DFT results

1. C$_{6}$Ge$_{5}$Si(10-10) surface [P31m], t$_{film}$ = 4.8 Å: DFT (PBEsol) surface energy σ 1.24 J/m^2